Q: What does r2SCAN meta-GGA give for GaN (P63mc) with Mg on 1.39% of the Ga sites (6.1×10²⁰ cm⁻³) (periodic array of neutral dopants, at the undoped r2SCAN lattice, no spin-orbit coupling) (remark: not checked against measurements)?
A: The free-hole count per dopant is 1.

Task: estimate the TASK on r2SCAN geometries result for Si3Ge (P-4m2) with Al on 2.08% of the Ge sites (2.5×10²⁰ cm⁻³) (ordered alloy, periodic array of neutral dopants, at the undoped r2SCAN lattice, no spin-orbit coupling) (remark: not checked against measurements).
Answer: free-hole count per dopant 1